Computed values

| Compound | Symmetry | Case | Theory | Remark | Result |
|---|---|---|---|---|---|
| ordered Ge0.25Si0.75(11-20) surface | No. 160 | 3.9 Å layer with hydrogen surface passivation | MS2 | - | IP 5.4 eV |
| SnCSi6 | No. 6 | - | MACE-MPA-0 (machine-learned potential) | - | V/N 19 Å3/atom |
| Sb3GaSe4Te2 | - | selenium-site bromine (site 3 of 4) in a sheet, 1 out of 8 | DFT (PBEsol) | doubtful | work function Φ 4.5 eV |
| ScZrRu3Ni3 | No. 115 | - | MACE-MPA-0 (machine-learned potential) | - | Voigt–Reuss–Hill shear modulus 66.23 GPa; E_Hill 175.2 GPa; second-order elastic constant C11 211.1 GPa; second-order elastic constant C12 132.4 GPa; second-order elastic constant C13 144.6 GPa; second-order elastic constant C33 221.6 GPa |